According to HSE06 hybrid DFT, a neutral missing Sr atom (site 2 of 2) in monoclinic Sr2Au3Ag [Cm, #8] (24-atom supercell) has a density of states N(E) averaged over approximately E_F ± 0.4 eV of 0.261 states/eV per atom.

At the r²SCAN+D4 level, gamma-brass Cu9Al4 shows a density of states N(E) averaged over approximately E_F ± 0.4 eV of 0.174 states/eV per atom.

At the DFT (PBEsol) level, Te-site Se in orthorhombic Y5Ni2Te [Fmmm, #69] (1 out of 4) shows a density of states N(E) averaged over approximately E_F ± 0.4 eV of 1.000 states/eV per atom.

At the r²SCAN+SOC level, a neutral interstitial B atom in cubic NbPdCu4 [F-43m, #216] (24-atom supercell) shows a density of states N(E) averaged over approximately E_F ± 0.4 eV of 0.448 states/eV per atom.